PBEsol on rescaled r2SCAN geometries gives Arᵢ diffusion in tetragonal TiAlN₂ (I4₁/amd, #141) (resting state: Ar_N + kicked-out N) (remark: not checked against measurements; the small cell strains the interstitial, raising its energy; the small cell strains the saddle, raising its energy) a migration energy for three-dimensional diffusion excluding zero-point energy of 2.70 eV and an activation energy for three-dimensional migration including r2SCAN zero-point energy of 2.70 eV.

r2SCAN meta-GGA gives a struck O lattice atom in InGaZnO₄ (IGZO) (layered, Ga/Zn-ordered, axes b < a < c, PKA bonded to 1 Ga and 3 In, 182-atom supercell, 0 K, recoil ~3° off [010], 43° from the closest bond direction, impact parameter 0.2 Å to the O atom 3.3 Å ahead, single trajectory, recoil energy 15.7 eV) (remark: not checked against measurements; may depend on the k-points and the cell's size) a stored defect energy after relaxation of 6.00 eV.

HSE06 hybrid DFT predicts that a complex of substitutional O on the C site and substitutional S on the C site (OC–SC) in 4H-silicon carbide (P6₃mc, #186) (4H polytype, charge +1, spin 1/2, on the hexagonal site of C and the hexagonal site of C, about C1 symmetry, nucleus: C with 4 Si at 1.88 to 1.89 Å, 4.73 Å from the atom with the most spin) (remark: probably depends on the cell's size; sensitive to the k-mesh; rough, as it's sensitive to the k-mesh) has an isotropic HFCC for ¹³C of 36.6 MHz and an axial component b of the carbon-13 hyperfine tensor (A∥ = a + 2b) of 0.33 MHz.

rev-vdW-DF2//r2SCAN+rVV10 predicts that the reaction SiH3* → SiH2* + H* (further dissociation; following SiH3(NiPr2) → SiH3* + NiPr2*; the grafted Si is bonded to one Ge of the surface) on Ge(100)-p(2×2) with tilted dimers and no adsorbates (lateral cell area of 1.28 nm²) (remark: not checked against measurements) has a reaction energy for forming the product at the most favourable site found of -0.01 eV.

harmonic transition-state theory on r2SCAN+rVV10//rev-vdW-DF2 gives the reaction SiCl4* → SiCl3* + Cl* on Ru/Si-terminated CsCl-type RuSi(110) precovered with 6.2 Cl per nm² (0.97 nm² cell) (remark: the same calculation in rev-vdW-DF2 missed its lab check on clean surfaces' barriers; the search may have missed a lower arrangement of the layer; may be too fast, as any rise to the separated fragments isn't counted; DFT didn't follow the whole path) a log10 of the forward rate constant in s⁻¹ at 200 °C of -8.2, a log10 of the forward rate constant in s⁻¹ at 300 °C of -4.7, a log10 of the forward rate constant in s⁻¹ at 400 °C of -2.3 and a log₁₀ of the reaction probability per gas-surface collision at 300 °C, without blocking by the layer of -17.6.

r2SCAN on r2SCAN+rVV10 geometries predicts that the reaction Hf-O + HBr → Hf-Br + H-O of one molecule with one Hf-O bond in glassy HfSiO₄ (search over bonds of this kind, lowest result) (remark: the same calculation in r2SCAN+rVV10 missed its lab check on reaction energies; a learned potential made the glass; the search is unsure in glasses with a metal; the attacked bond doesn't fully break) has a net reaction energy E_rxn (reference: molecule in vacuum and empty glass matrix, negative values favorable) of -0.98 eV.

HSE06//r2SCAN+rVV10 gives the F-modified AlN(0001) surface (3 F per 4 top Al) after exchanging 2.0 N per nm² for 3 F each (A = 1.00 nm² per surface cell) (remark: a rebuilt layer, which a real surface needn't reach; the polar slab has an unscreened field) a vacuum level offset between the modified and unmodified surfaces (modified minus unmodified), referenced to the bulk-like region of the slab of -0.42 eV.

PBEsol on r2SCAN geometries predicts that the recoil ejection of Si(OH)2 from the surface of α-quartz SiO₂(0001) + 4.9 HF nm⁻² (added to the bare, siloxane-closed surface) (whole Si(OH)₂ group kicked along the outward surface normal, 2 Si–O bonds to the surface, group's Si atom 1.32 Å below the topmost atom, 1.44 nm² cell, 0 K) (remark: not checked against measurements) has an E_removal (neutral Si(OH)₂ to infinite separation, unrelaxed) of 11.46 eV.

r2SCAN meta-GGA gives O-site N with added H close to the a-HfO₂/a-InGa₃Zn₂O₈ interface (within non-crystalline InGa₃Zn₂O₈, 0.6 Å from interface no. 1) (remark: one site in one model; the glass itself may hold the carrier; the passivant doesn't stay bonded at the defect; includes a wider rearrangement of the stack; the same calculation in HSE06 missed its lab check) a thermodynamic charge-state transition energy (+5/+4) measured from the valence band top of amorphous InGa₃Zn₂O₈ of 1.43 eV, a thermodynamic charge-state transition energy (+5/0) measured from the valence band top of amorphous InGa₃Zn₂O₈ of 1.43 eV and a thermodynamic charge-state transition energy (+4/0) measured from the valence band top of amorphous InGa₃Zn₂O₈ of 1.43 eV.

rev-vdW-DF2 gives SiH3 adsorbed on Si-terminated Mo3Si(110) precovered with 6.7 I per nm² (1.35 nm² cell) (remark: this method missed its lab check on clean surfaces) a formation energy relative to SiH₄(g) and H₂(g) of 0.18 eV and a change in adsorption energy relative to the clean surface (positive = weaker binding) of 1.35 eV.

HSE06 hybrid DFT predicts that H_i near the Si₃N₄/GaN(11̄00) interface (3.4 Å inside a-Si₃N₄ from interface 2, coordinated by 1 N (q = +1) or 1 Si (q = -1)) (remark: one site in one model; one charge is only metastable; the H stays a proton, with its electrons on the stack's own atoms; not converged with the cell's size; this method missed its lab check) has a +1/0 CTL relative to the GaN VBM of 4.60 eV, an EC − Et (+1/0, GaN) of -1.39 eV, a thermodynamic charge-state transition energy (+1/0) measured from the valence band top of amorphous Si₃N₄ of 3.64 eV and a (+1/0) charge transition level below the CBM of amorphous Si₃N₄ of 0.80 eV.

r2SCAN meta-GGA predicts that bromine at the Σ9 (114)[11̄0] symmetric tilt grain boundary in bcc molybdenum (solute swapped for a Mo atom 1.7 Å from the plane of the boundary, one per 0.84 nm² of boundary area) (remark: this method missed its lab check) has an energy of the segregated solute minus that of the solute on a substitutional site in bulk Mo of -1.66 eV.

ωB97M-V//ωB97X-D3(BJ) predicts that the product complex of the gas-phase protolysis Co(Me-amd)2 + HCOOH → Co(Me-amd)(HCOO) + HMe-amd (quartet; HMe-amd: N,N'-dimethylacetamidine, Me-amd: N,N'-dimethylacetamidinate) (remark: not checked against measurements) has a H_rel (298 K, separated reactants as zero) of -129.8 kJ mol⁻¹.

ωB97M-V/C-PCM//B3LYP-D4 gives H₃O⁺-assisted hydrolysis of In(OH)₂(H₂O)–AsH₂ (a cluster mimicking InAs) at the In–As bond in water (1 explicit waters beyond the reactants, c(etchant) = 1 mol/L, hydrolysis) (remark: this method missed its lab check; the change with temperature is unreliable; the metal has fewer neighbors than in many solids, so may react far more easily than its film; the metal may hold too few waters; with so few waters the barrier may be far off; ωB97M-V's barriers on metals are below measured ones) a common logarithm of the transition-state theory (TST) rate per bond per second in 1 molar etchant at 80 °C of -8.7 and a common logarithm of the transition-state theory (TST) rate per bond per second in 1 molar etchant at 160 °C of -5.3.

DFT (PBEsol) gives diffusion of the pair of substitutional Sb and a vacancy on Si sites along the coincidence interface of C54 TiSi2(001) with Si-terminated 3C-SiC(111) (matched at 3:7 surface cells, rotated by 10.7°, SiC strained by 1.6% and 1%, with a the shortest axis and c the longest) (remark: the same calculation in r2SCAN missed its lab check; an idealized interface) a migration barrier along [110] of 1.95 eV, a migration barrier in the plane, perpendicular to [110] of 1.95 eV, an excess migration barrier over bulk for the easiest direction of 0.94 eV and a migration barrier in the easiest direction minus the bulk's, plus the segregation energy of -1.09 eV.

LAK on r2SCAN geometries predicts that BP:Te (F-43m, [Te] = 1.3×10²¹ cm⁻³, 3.12% of the P sublattice) (periodic charge-neutral doping, pristine r2SCAN lattice constants, SOC not included) (remark: the same calculation in HSE06 missed its lab check) has a Fermi level relative to the valence band maximum of 1.997 eV, an electron optical effective mass of 0.419 mₑ and an unscreened Drude plasma energy of 2.10 eV.

r2SCAN+rVV10 predicts that the reaction SH* → S* + H* (decomposition of an adsorbed fragment; the group's H moves to a surface As atom that is three or more bonds from its site, and its S atom bonds to a surface Al atom that is two bonds from its site) at two bonded surface atoms (Al-SH and As-H) on otherwise pristine AlAs(110) surface (lateral cell size 1.36 nm²) (remark: its k-points omit Γ, so the gap may be too wide) has an energy of the slab's highest occupied state with respect to vacuum prior to reaction of -5.82 eV and a lowest unoccupied orbital energy of the unreacted slab on the vacuum scale of -3.93 eV.

r2SCAN meta-GGA gives a Ga atom (bonded to 5 O; 3.41 Å from the defect) at an O vacancy with one H 3.2 Å away (charge -1; as H on metal; the missing O was bonded to 3 Ga; the metals nearest to the vacant site are Ga at 1.6 Å, In at 1.8 Å, Ga at 2.1 Å, Ga at 3.1 Å and Ga at 3.4 Å) in amorphous indium-gallium oxide (1:5 In:Ga) (remark: not checked against measurements; a learned potential made the glass; metals trap two of the electrons, and in HSE06 such forms are almost never as stable as charge +1; without the cell's charged background, about 0.2 eV higher per unit of positive charge; with the core hole its sign may differ) a Ga 1s binding energy shift in the initial-state approximation, relative to the Ga mean in the pristine film of 0.17 eV and a ΔEB(Ga 1s, initial state) with respect to the same site in the defect-free cell of -0.18 eV.

ωB97X-D3(BJ) gives gaseous Ti(NHMe)(NMe2)3 (name: tris(dimethylamido)(methylamido)titanium) a shortest Ti–N bond length (central atom to ligand) of 1.889 Å, a maximum Ti–N distance (central atom to ligand) of 1.913 Å, a smallest N–Ti–N bond angle of 106 deg and a ∠(N–Ti–N)_max of 112 deg.

r2SCAN+rVV10//rev-vdW-DF2 gives RhCl(PF₃)₂* on O-precovered Rh(111), 10.2 O nm⁻² (lateral cell area: 1.57 nm²) (remark: the same calculation in rev-vdW-DF2 missed its lab check on clean surfaces; the slab's lower magnetic state isn't used) a binding energy to the surface (negative if bound) of -2.92 eV.

BEEF-vdW on rev-vdW-DF2 geometries gives an ordered monolayer of the phosphonic acid C4H11O3P (R-PO(OH)2 → RPO3H* + ½ H2, R = butyl) on bare (110)-oriented copper surface (remark: not checked against measurements; a thicker slab binds a little more weakly; a small difference, which magnifies errors) a reaction energy ΔEr per molecule inserted into the monolayer (from 3.19 to 3.72 molecules/nm², negative if downhill) of -2.2 eV and a reaction energy ΔEr per molecule inserted into the monolayer (from 3.72 to 4.46 molecules/nm², negative if downhill) of -1.6 eV.

LAK on r2SCAN geometries predicts that an O atom (bonded to 1 In and 2 Zn; 3.46 Å from the defect) at an O vacancy with one H 2.8 Å away (charge -1; as H on metal; the missing O was bonded to 3 In; the metals nearest to the vacant site are In at 1.4 Å, Zn at 2.0 Å, Zn at 2.4 Å, In at 2.5 Å and Zn at 3.2 Å) in amorphous indium-zinc oxide (2:1 In:Zn) (remark: such values missed their lab check; a learned potential made the glass; the structure isn't a minimum in HSE06; it may ionize in a larger cell; metals trap two of the electrons, and in HSE06 such forms are almost never as stable as charge +1) has a NQCC C_Q for ¹⁷O of 4.50 MHz.

RPBE//rev-vdW-DF2 predicts that AlH(CH₃)* → AlH* + CH₃* on Al/Ru-terminated RuAl(110) (remark: this method puts whole depositions too far uphill) has a reaction energy relative to isolated adsorbed species, without coadsorbate interactions of 1.08 eV.

ωB97M-V/SMD//B3LYP-D4 predicts that the aqueous-phase reaction in which peroxyacetic acid oxidizes the Ge-Ge bond of the germanium model cluster Ge(OH)₂F-GeH₃ (3 further explicit waters, etchant at 1 mol/L, a second alternative to the lowest path found, multistep oxidation) (remark: this method missed its lab check; probably too high, as this functional overestimates saddles with a long O-O bond; ωB97M-V's barriers for Ge and SiGe are far above those from measured etch rates) has a Gibbs free energy of activation ΔG‡ at 25 °C for the greatest climb from the reactants or any previously reached minimum of 114.8 kJ mol⁻¹.